Simulation summary

DFT-PBEsol predicts that HfPd2Zn (No. 194) has a bulk modulus B_0 of 165 GPa.